Calculated properties

## TiZrBa₂O₆ (space group Fm3̄m), In_Ti center, 1 in 4
r2SCAN results
remark: doubtful
net spin magnetization integrated over the cell: 0.337 μB
largest atomic spin magnetic moment: 0.028 μB

## ordered LiTe₀.₅S₁.₅(001) surface (space group P2₁/c), 7.7 Å film
HSE06 results
ionization energy: 6.12 eV

## GeSiC (space group P3̄m1), Si_Ge (q = 0) center, 24-atom cell
LAK results
average DOS within approximately ±0.4 eV of the Fermi level: 0.059 states/eV per atom

## Sn₂Co₄YGe₄(001) surface (space group I4̄2m), 12.5 Å film
BEEF-vdW results
electron work function: 4.92 eV

## Ti4AlSnC2 (space group P-6m2), (11-20) surface, 4.6 Å film
HSE06 results
average DOS within approximately ±0.2 eV of the Fermi level: 0.526 states/eV per atom

## Ga₂MgTe₄(101) surface (space group I4̄2m), 16.1 Å film
HISS results
ionization energy: 6.13 eV

## ZnBaOS(112̄0) surface (space group P3m1), 8.0 Å film
HSE06 results
electron affinity (EA): 1.51 eV

## Ni₃PdFe (space group P1̄)
PBEsol results
bulk modulus K: 215 GPa